We ran SevenNet-l3i5 (machine-learned potential) on MgB2Se4 (I4/m) and found that its stiffness matrix element C44 is 15.76 GPa, its Poisson's ratio (Hill) is 0.148, its polycrystalline P-wave velocity is 3.341 km/s, its speed of sound (shear waves, polycrystal) is 2.148 km/s and its elastic-constant Debye temperature TD is 252.6 K.
We ran SevenNet-0 (machine-learned potential) on Hf4CoGa (P4/mcc) and found that its stiffness matrix element C44 is 27.28 GPa, its Poisson's ratio (Hill) is 0.392, its polycrystalline P-wave velocity is 3.587 km/s, its speed of sound (shear waves, polycrystal) is 1.513 km/s and its elastic-constant Debye temperature TD is 190.9 K.
We ran SevenNet-0 (machine-learned potential) on TaW6Mo (P4/mmm) and found that its stiffness matrix element C44 is 4.80 GPa, its Poisson's ratio (Hill) is 0.471, its polycrystalline P-wave velocity is 4.267 km/s, its speed of sound (shear waves, polycrystal) is 1.000 km/s and its elastic-constant Debye temperature TD is 133.9 K.
We ran SevenNet-l3i5 (machine-learned potential) on Pt2Cu7 (P-31m) and found that its stiffness matrix element C44 is 45.72 GPa, its Poisson's ratio (Hill) is 0.375, its polycrystalline P-wave velocity is 4.653 km/s, its speed of sound (shear waves, polycrystal) is 2.080 km/s and its elastic-constant Debye temperature TD is 298.8 K.
When HfZrNiCo (F-43m) is calculated with PBEsol, the stiffness matrix element C44 is 43.32 GPa, the Poisson's ratio (Hill) is 0.382, the polycrystalline P-wave velocity is 4.624 km/s, the speed of sound (shear waves, polycrystal) is 2.023 km/s and the elastic-constant Debye temperature TD is 273.0 K.
When Co3Ni2 (P4/mmm) is calculated with MACE-MPA-0 (machine-learned potential), the stiffness matrix element C44 is 144.6 GPa, the Poisson's ratio (Hill) is 0.281, the polycrystalline P-wave velocity is 6.455 km/s, the speed of sound (shear waves, polycrystal) is 3.565 km/s and the elastic-constant Debye temperature TD is 532.6 K.
When Be2Zn2S3Se (P3m1) is calculated with PET-MAD-S 1.6 (machine-learned potential), the stiffness matrix element C44 is 38.78 GPa, the Poisson's ratio (Hill) is 0.266, the polycrystalline P-wave velocity is 5.986 km/s, the speed of sound (shear waves, polycrystal) is 3.381 km/s and the elastic-constant Debye temperature TD is 429.4 K.
When CoMn2TiO6 (R3) is calculated with r2SCAN, the stiffness matrix element C44 is 63.39 GPa, the largest atomic spin magnetic moment is 4.138 μB, the Poisson's ratio (Hill) is 0.321, the polycrystalline P-wave velocity is 7.529 km/s, the speed of sound (shear waves, polycrystal) is 3.868 km/s and the elastic-constant Debye temperature TD is 597.3 K.
When Sc3WHf3N8 (R-3m) is calculated with MACE-MPA-0 (machine-learned potential), the stiffness matrix element C44 is 137.0 GPa, the Poisson's ratio (Hill) is 0.227, the polycrystalline P-wave velocity is 6.656 km/s, the speed of sound (shear waves, polycrystal) is 3.954 km/s and the elastic-constant Debye temperature TD is 571.3 K.
When magnesium antimonate (P-421m) (at the lattice parameters of MgBi2O6) is calculated with PBEsol, the stiffness matrix element C44 is 55.09 GPa, the Poisson's ratio (Hill) is 0.192, the polycrystalline P-wave velocity is 5.596 km/s, the speed of sound (shear waves, polycrystal) is 3.454 km/s and the elastic-constant Debye temperature TD is 480.1 K.
When CoNiAg (P3m1) is calculated with SevenNet-0 (machine-learned potential), the stiffness matrix element C44 is 34.79 GPa, the Poisson's ratio (Hill) is 0.354, the polycrystalline P-wave velocity is 4.581 km/s, the speed of sound (shear waves, polycrystal) is 2.176 km/s and the elastic-constant Debye temperature TD is 307.7 K.
When Ta3Cr3Ge2 (R32) is calculated with PET-OMat-S (machine-learned potential), the stiffness matrix element C44 is 87.82 GPa, the Poisson's ratio (Hill) is 0.299, the polycrystalline P-wave velocity is 4.925 km/s, the speed of sound (shear waves, polycrystal) is 2.638 km/s and the elastic-constant Debye temperature TD is 357.7 K.